trirutile Ta2VO6
functional: hybrid DFT (HSE06)
remark: not the ground state
calculated largest gap near E_F: 2.296 eV
calculated E_LUMO − E_HOMO: 1.484 eV
maximum site-projected spin moment: 2.342 μ_B

TiIr2 [C2/m], silver dopant on an iridium site (next to 7 Ir and 5 Ti), sublattice concentration 1/24
functional: r2SCAN+rVV10
remark: doubtful: it includes the strain energy of another functional's geometry
substitutional energy: 1.77 eV

Co2Cu5Al [Pmm2]
functional: DFT-PBEsol
DOS near E_F (about ±0.4 eV): 0.774 states/eV per atom
spin polarization P close to the Fermi level: -50.54 %
maximum site-projected spin moment: 1.325 μ_B

MnAsSe4, sheet
functional: hybrid DFT (HSE06)
remark: doubtful: this k-mesh is coarse for a metal
vacuum work function: 5.46 eV

LaIrRhAs2 [P4/nmm]
functional: MACE-MPA-0 (machine-learned potential)
G_Hill: 41.98 GPa
Young's modulus E in the Hill approximation: 113.7 GPa
single-crystal elastic constant C11: 182.5 GPa
single-crystal elastic constant C12: 92.87 GPa
single-crystal elastic constant C13: 106.5 GPa
single-crystal elastic constant C33: 196.8 GPa

V2Ni3 (110) surface [Cmcm], film thickness 8.3 Å
functional: DFT-PBEsol
DOS near E_F (about ±0.2 eV): 1.071 states/eV per atom
spin polarization P close to the Fermi level: -1.54 %
maximum site-projected spin moment: 0.588 μ_B

MnGe4Se5 (100) surface [I4], film thickness 8.7 Å
functional: DFT (r2SCAN)
remark: doubtful: it includes the strain energy of another functional's geometry
surface energy γ: 0.26 J/m^2

Hf5Sb3 [Fmmm], neutral hafnium monovacancy (4-fold site), 32 atoms per supercell
functional: DFT-PBEsol
DOS near E_F (about ±0.4 eV): 0.553 states/eV per atom

Mg4YPt2 [P4_2/mnm], neutral boron interstitial, 28 atoms per supercell
functional: DFT-PBEsol
DOS near E_F (about ±0.4 eV): 0.494 states/eV per atom

Ta4Co3IrGe4 [R3m]
functional: MACE-MPA-0 (machine-learned potential)
polycrystalline shear wave velocity: 2.069 km/s
Debye temperature from elastic wave velocities: 270.6 K

La3Sb [Pm-3m], germanium dopant on an antimony site, sublattice concentration 1/8
functional: DFT-PBEsol
substitutional energy: 0.98 eV

Zr2In [Cmcm]
functional: DFT (r2SCAN)
DOS near E_F (about ±0.4 eV): 0.949 states/eV per atom
G_Hill: 51.51 GPa
Young's modulus E in the Hill approximation: 132.7 GPa
Hill-averaged Poisson ratio: 0.288
longitudinal sound velocity v_l (polycrystalline): 4.847 km/s
polycrystalline shear wave velocity: 2.647 km/s

V3Ru (110) surface [Fm-3m], film thickness 8.4 Å
functional: HISS
DOS near E_F (about ±0.2 eV): 0.624 states/eV per atom

kawazulite (Bi2Te2Se), arsenic dopant on a bismuth site, sublattice concentration 1/14
functional: r2SCAN+D3(BJ)
lattice parameter a: 4.284 Å
lattice constant c: 30.98 Å
average distance from the dopant site to its 6 nearest neighbors: 2.972 Å
ΔV_atom/V_atom: -0.947 %

HfTiSe2Te2 [Cm]
functional: r2SCAN+D3(BJ)
average spacing between neighboring layers: 6.481 Å

AcOBr [P4/nmm], (100) surface, 10.7 Å film
functional: HSE12
IP: 6.39 eV